Ag₂SeO₄ (011) on top of BaZrO₃ (110); r2SCAN+rVV10 with HSE06 band edges; valence offset (film less substrate): -0.371 eV; conduction offset (film less substrate): -3.02 eV
MgF₂ (100) on top of BeS (110); r2SCAN+rVV10 with HSE06 band edges; valence offset (film less substrate): -5.40 eV; conduction offset (film less substrate): 0.155 eV
BeTe (110) on top of Bi₂MoO₆ (100); r2SCAN+rVV10 with HSE06 band edges; valence offset (film less substrate): 2.91 eV; conduction offset (film less substrate): 2.25 eV
GdScO₃ (001) on top of SrSnO₃ (001); r2SCAN+rVV10 with HSE06 band edges (remark: 4f levels left out); valence offset (film less substrate): 0.596 eV; conduction offset (film less substrate): 3.31 eV
GaAs (110) on top of Bi₂O₂Te (103); r2SCAN+rVV10 with HSE06 band edges; valence offset (film less substrate): -0.0320 eV; conduction offset (film less substrate): 1.07 eV
P63mc CuI(10-10) on P2/c ZnWO4(111); r2SCAN+rVV10 with HSE06 band edges; valence offset (film less substrate): 3.38 eV; conduction offset (film less substrate): 1.62 eV
rhombohedral Al₂O₃ (01-12) on top of AlGaN₂ (010) [wurtzite (10-10)]; r2SCAN+rVV10 with HSE06 band edges; valence offset (film less substrate): -1.56 eV; conduction offset (film less substrate): 2.25 eV
Si₃Ge (110) [diamond structure (100)] on top of SnO₂ (100); r2SCAN+rVV10 with HSE06 band edges; valence offset (film less substrate): 3.10 eV; conduction offset (film less substrate): 1.07 eV
InSe (0001) (P6₃/mmc) on top of AgAlSe₂ (101); r2SCAN+rVV10 with HSE06 band edges; valence offset (film less substrate): 0.135 eV; conduction offset (film less substrate): -1.05 eV
AlInP₂ (100) [zincblende (110)] on top of cubic CdS (110); r2SCAN+rVV10 with HSE06 band edges; valence offset (film less substrate): 0.808 eV; conduction offset (film less substrate): 0.885 eV
InN (0001)A on top of BaNiF₆ (11-20); r2SCAN+rVV10 with HSE06 band edges; valence offset (film less substrate): 2.71 eV; conduction offset (film less substrate): -0.586 eV
RbPrSe₂ (0001) on top of CuBS₂ (103); r2SCAN+rVV10 with HSE06 band edges (remark: 4f levels left out); valence offset (film less substrate): 2.07 eV; conduction offset (film less substrate): 1.85 eV
InGaSb₂ (001) [zincblende (100)] on top of FeF₂ (001); r2SCAN+rVV10 with HSE06 band edges; valence offset (film less substrate): 1.50 eV; conduction offset (film less substrate): -2.10 eV
Si (100) on top of PtS (110), lattice match 2; r2SCAN+rVV10 with HSE06 band edges; valence offset (film less substrate): 0.387 eV; conduction offset (film less substrate): -0.0637 eV
In₂S₃ (001) on top of GaAs (100); r2SCAN+rVV10 with HSE06 band edges; valence offset (film less substrate): -0.679 eV; conduction offset (film less substrate): -0.0539 eV
InGaSb₂ (100) [zincblende (110)] on top of BeO (10-10); r2SCAN+rVV10 with HSE06 band edges; valence offset (film less substrate): 4.35 eV; conduction offset (film less substrate): -5.14 eV
SrAl₄O₇ (100) on top of hexagonal MoTe₂ (0001); r2SCAN+rVV10 with HSE06 band edges; valence offset (film less substrate): -1.47 eV; conduction offset (film less substrate): 2.92 eV
P21/c Pb2O3(100) on P63/m Si3N4(10-10); r2SCAN+rVV10 with HSE06 band edges; valence offset (film less substrate): 0.222 eV; conduction offset (film less substrate): -3.58 eV
cubic BN (110) on top of TiO₂ (110) (P4₂/mnm); r2SCAN+rVV10 with HSE06 band edges; valence offset (film less substrate): 0.810 eV; conduction offset (film less substrate): 3.23 eV
ZnAl₂Se₄ (100) on top of Si (110), lattice match 3; r2SCAN+rVV10 with HSE06 band edges; valence offset (film less substrate): -0.681 eV; conduction offset (film less substrate): 1.43 eV
cubic GeTe (100) on top of CaSe (100); r2SCAN+rVV10 with HSE06 band edges; valence offset (film less substrate): 1.57 eV; conduction offset (film less substrate): -0.995 eV
trigonal La₂O₃ (0001) on top of SrZn₂P₂ (0001); r2SCAN+rVV10 with HSE06 band edges; valence offset (film less substrate): -2.84 eV; conduction offset (film less substrate): 0.985 eV
NdN (100) on top of Si₃Ge (110) [diamond structure (100)]; r2SCAN+rVV10 with HSE06 band edges (remark: 4f levels left out); valence offset (film less substrate): -0.0385 eV; conduction offset (film less substrate): -0.368 eV
Zn₂SnO₄ (101) [spinel (111)] on top of PtS₂ (0001); r2SCAN+rVV10 with HSE06 band edges; valence offset (film less substrate): -0.139 eV; conduction offset (film less substrate): 1.48 eV